Computed values

Task: estimate the vdW-DF-C09 result for In2TeSe (Cm).
Answer: enthalpy of mixing ΔH_mix from the R3m end members InSe and InTe 8.191 meV atom⁻¹